Simulation summary

With DFT-PBEsol, we obtain for WSe3 [C2/m] a volume of 22.5 Å³/atom.